Computed values

According to r2SCAN+rVV10 with HSE06 band edges, In on Hg's site in HgTe (space group P3221) (remark: further charges may be stable) has a (1+/1-) level relative to the valence band maximum of 0.93 eV and a (1+/1-) level's depth below the conduction band minimum of 0.03 eV.

At the HSE06 level, the O interstitial (O_i) in alpha-trisilicon tetranitride (space group P31c, trigonal) shows a (1+/0) level relative to the valence band maximum of 0.87 eV, a (1+/0) level's depth below the conduction band minimum of 5.27 eV, a (0/2-) level relative to the valence band maximum of 2.60 eV and a (0/2-) level's depth below the conduction band minimum of 3.53 eV.

At the r2SCAN with HSE06 band edges level, F on O's site in zircon-type LuVO4 (space group I41/amd) (remark: further charges may be stable) shows a (1+/0) level relative to the valence band maximum of 3.48 eV and a (1+/0) level's depth below the conduction band minimum of 1.00 eV.

At the HSE06 level, a Sr–Sr defect pair (SrZr–SrZr) in monoclinic zirconium(IV) oxide (space group P2_1/c, monoclinic) (remark: the host may rearrange around Sr_Zr–Sr_Zr(-2)) shows a (2-/4-) level relative to the valence band maximum of 2.08 eV and a (2-/4-) level's depth below the conduction band minimum of 3.13 eV.

According to DD-RSH-CAM, interstitial Ge in Al4GeO8 (space group C2/m) (remark: further charges may be stable) has a (4+/2+) level relative to the valence band maximum of 2.90 eV, a (4+/2+) level's depth below the conduction band minimum of 5.24 eV, a (2+/0) level relative to the valence band maximum of 5.27 eV and a (2+/0) level's depth below the conduction band minimum of 2.87 eV.

At the HSE06 level, O on F's site in AgBiF4 (space group P4/mmm) (remark: further charges may be stable) shows a (0/1-) level relative to the valence band maximum of 1.01 eV and a (0/1-) level's depth below the conduction band minimum of 2.80 eV.

According to r2SCAN with HSE06 band edges, interstitial H in Sr2Zr3O8 (space group C2/m) has a (1+/1-) level relative to the valence band maximum of 4.17 eV and a (1+/1-) level's depth below the conduction band minimum of 1.33 eV.

According to HSE06, a vacancy–vacancy defect pair (VO–VO) in red copper oxide (space group Pn-3m, cubic) has a (0/1-) level relative to the valence band maximum of 1.89 eV and a (0/1-) level's depth below the conduction band minimum of 0.14 eV.

At the r2SCAN level, an Al–N defect pair (AlSc–NO) in C-type scandium sesquioxide (remark: the host may rearrange around Al_Sc–N_O(+3)) shows a (4+/3+) level relative to the valence band maximum of 0.38 eV and a (3+/2+) level relative to the valence band maximum of 0.72 eV.

According to r2SCAN, a N–N defect pair (NO–NO) in indium gallium zinc oxide (space group P2/m, monoclinic) (an ordered alloy) (remark: N_O–N_O(+4) can rearrange into a lower defect; N_O–N_O(+4) may not be converged; N_O–N_O(+3) may not be converged) has a (4+/3+) level relative to the valence band maximum of 0.37 eV.

At the HSE06 level, a Se antisite on the Al site (SeAl) in ordered AgAlTe1.5Se0.5 (space group C2, monoclinic) (remark: further charges may be stable) shows a (1+/0) level relative to the valence band maximum of 0.38 eV, a (1+/0) level's depth below the conduction band minimum of 1.69 eV, a (0/1-) level relative to the valence band maximum of 0.74 eV, a (0/1-) level's depth below the conduction band minimum of 1.33 eV, a (1-/3-) level relative to the valence band maximum of 1.69 eV and a (1-/3-) level's depth below the conduction band minimum of 0.37 eV.

According to HSE06, a Zn vacancy (VZn) in Sr9Cu2Zn4O14 (space group C2/m, monoclinic) (site 4i at 0.39 0 0.8) (remark: further charges may be stable) has a (2+/0) level relative to the valence band maximum of 0.64 eV, a (2+/0) level's depth below the conduction band minimum of 2.99 eV, a (0/1-) level relative to the valence band maximum of 0.66 eV, a (0/1-) level's depth below the conduction band minimum of 2.98 eV, a (1-/2-) level relative to the valence band maximum of 0.76 eV and a (1-/2-) level's depth below the conduction band minimum of 2.87 eV.

At the HSE06 level, Dy at the W position (DyW) in ordered W0.5Mo0.5SeS (space group P-6m2, hexagonal) (remark: further charges may be stable; 4f levels left out) shows a (0/1-) level relative to the valence band maximum of 0.09 eV and a (0/1-) level's depth below the conduction band minimum of 1.17 eV.

According to r2SCAN with HSE06 band edges, Cl at the O position (ClO) in WSb2O6 (space group P-1, triclinic) (site 2i at 0.31 0.12 0.44) (remark: further charges may be stable) has a (1+/0) level relative to the valence band maximum of 2.43 eV and a (1+/0) level's depth below the conduction band minimum of 0.01 eV.

At the HSE06 level, a Ga vacancy (VGa) in Mg2GaPN4 (space group Pmn2_1, orthorhombic) shows a (3+/2+) level relative to the valence band maximum of 0.29 eV, a (3+/2+) level's depth below the conduction band minimum of 3.76 eV, a (1-/2-) level relative to the valence band maximum of 1.47 eV, a (1-/2-) level's depth below the conduction band minimum of 2.58 eV, a (2-/3-) level relative to the valence band maximum of 2.20 eV and a (2-/3-) level's depth below the conduction band minimum of 1.85 eV.

According to r2SCAN with HSE06 band edges, a Mg vacancy (VMg) in wadsleyite (dimagnesium silicate) (space group Imma, orthorhombic) (site 4a at 0 0 0) (remark: further charges may be stable) has a (1-/2-) level relative to the valence band maximum of 2.19 eV and a (1-/2-) level's depth below the conduction band minimum of 4.44 eV.

According to DD-RSH-CAM, interstitial C in Dy2O3 (space group Ia-3) (remark: further charges may be stable; 4f levels left out) has a (4+/2+) level relative to the valence band maximum of 3.72 eV, a (4+/2+) level's depth below the conduction band minimum of 3.19 eV, a (2+/0) level relative to the valence band maximum of 4.46 eV, a (2+/0) level's depth below the conduction band minimum of 2.45 eV, a (0/1-) level relative to the valence band maximum of 4.81 eV and a (0/1-) level's depth below the conduction band minimum of 2.10 eV.

At the r2SCAN with HSE06 band edges level, interstitial H in Al2CS (space group I-42d) shows a (1+/1-) level relative to the valence band maximum of 2.10 eV and a (1+/1-) level's depth below the conduction band minimum of 0.42 eV.

At the r2SCAN with HSE06 band edges level, Li at the Mg position (LiMg) in Mg2SiSe4 (space group Pnma, orthorhombic) (site 4c at 0.23 0.25 0.49) (remark: further charges may be stable) shows a (0/1-) level relative to the valence band maximum of 0.41 eV and a (0/1-) level's depth below the conduction band minimum of 2.65 eV.

According to HSE06, a Sn vacancy (VSn) in ordered MgSn0.5Ge0.5P2 (space group I-4, tetragonal) (remark: further charges may be stable) has a (2+/1+) level relative to the valence band maximum of 0.73 eV, a (2+/1+) level's depth below the conduction band minimum of 1.55 eV, a (1+/0) level relative to the valence band maximum of 0.80 eV, a (1+/0) level's depth below the conduction band minimum of 1.47 eV, a (0/2-) level relative to the valence band maximum of 2.00 eV and a (0/2-) level's depth below the conduction band minimum of 0.27 eV.

At the HSE06 level, a native vanadium interstitial in V2WO8 (space group Cm, monoclinic) shows a (5+/4+) level relative to the valence band maximum of 1.56 eV and a (5+/4+) level's depth below the conduction band minimum of 1.11 eV.

According to r2SCAN with HSE06 band edges, a native Te interstitial (Te_i) in SrGeTeO6 (space group P312, trigonal) (remark: further charges may be stable) has a (1+/0) level relative to the valence band maximum of 3.73 eV and a (1+/0) level's depth below the conduction band minimum of 1.40 eV.

According to HSE06, P at the S position (PS) in cubic zinc monosulfide has a (1+/0) level relative to the valence band maximum of 0.52 eV, a (1+/0) level's depth below the conduction band minimum of 2.85 eV, a (0/1-) level relative to the valence band maximum of 0.90 eV and a (0/1-) level's depth below the conduction band minimum of 2.47 eV. As measured, ZnS (phase not stated) has a defect level above the valence band of 550 meV (for P, acceptor).

According to DD-RSH-CAM, S at the O position (SO) in Nb2P4O15 (space group P2_1, monoclinic) (site 2a at 0.16 0.21 0.32) (remark: further charges may be stable) has a (4+/3+) level relative to the valence band maximum of 2.08 eV, a (4+/3+) level's depth below the conduction band minimum of 5.82 eV, a (3+/2+) level relative to the valence band maximum of 3.17 eV, a (3+/2+) level's depth below the conduction band minimum of 4.73 eV, a (2+/1+) level relative to the valence band maximum of 4.16 eV and a (2+/1+) level's depth below the conduction band minimum of 3.74 eV.

According to HSE06, Te at the Sb position (TeSb) in Sr2MgSb2 (space group Cmc2_1, orthorhombic) (site 4a at 0 0.44 0.79) has a (1+/0) level relative to the valence band maximum of 1.34 eV and a (1+/0) level's depth below the conduction band minimum of 0.02 eV.

At the HSE06 level, Mg at the Al position (MgAl) in rhombohedral tetraaluminium tricarbide (site 6c at 0 0 0.29) shows a (0/1-) level relative to the valence band maximum of 0.09 eV and a (0/1-) level's depth below the conduction band minimum of 2.07 eV.

According to HSE06, interstitial O in Ca2GeO4 (space group Pnma) has a (2+/1+) level relative to the valence band maximum of 0.20 eV, a (2+/1+) level's depth below the conduction band minimum of 5.30 eV, a (1+/0) level relative to the valence band maximum of 1.24 eV, a (1+/0) level's depth below the conduction band minimum of 4.25 eV, a (0/1-) level relative to the valence band maximum of 3.19 eV and a (0/1-) level's depth below the conduction band minimum of 2.30 eV.

At the DD-RSH-CAM level, a Se vacancy (VSe) in Ag3InGa2Se6 (space group I-4, tetragonal) (site 8g at 0.23 0.26 0.12) shows a (2+/0) level relative to the valence band maximum of 0.61 eV, a (2+/0) level's depth below the conduction band minimum of 1.09 eV, a (0/1-) level relative to the valence band maximum of 1.58 eV and a (0/1-) level's depth below the conduction band minimum of 0.12 eV.

At the DD-RSH-CAM level, Al on Zr's site in Zr3N4 (space group Pnma) (site 4c at 0.07 0.25 0.12) shows a (3+/1-) level relative to the valence band maximum of 0.44 eV and a (3+/1-) level's depth below the conduction band minimum of 1.52 eV.

At the r2SCAN with HSE06 band edges level, a native Na interstitial (Na_i) in antiperovskite Na3OCl shows a (1+/0) level relative to the valence band maximum of 3.56 eV and a (1+/0) level's depth below the conduction band minimum of 0.02 eV.

At the DD-RSH-CAM level, a Cl vacancy (VCl) in antifluorite dipotassium hexachloroplatinate (space group Fm-3m, cubic) shows a (1+/0) level relative to the valence band maximum of 1.93 eV, a (1+/0) level's depth below the conduction band minimum of 2.79 eV, a (0/1-) level relative to the valence band maximum of 3.93 eV and a (0/1-) level's depth below the conduction band minimum of 0.79 eV.

At the r2SCAN with HSE06 band edges level, Tb at the Cd position (TbCd) in ordered Mg0.5Cd0.5O (space group R-3m, rhombohedral) (remark: 4f levels left out) shows a (1+/0) level relative to the valence band maximum of 2.92 eV and a (1+/0) level's depth below the conduction band minimum of 0.02 eV.